Calculated properties

Q: What does hybrid DFT (HSE06) give for In2Al3P2As3 in Imm2?
A: The a is 4.061 Å, the length of lattice vector b is 4.072 Å, the c is 28.83 Å, the density is 4.160 g/cm^3, the mean NN distance is 2.469 Å and the shortest interatomic contact is 2.401 Å.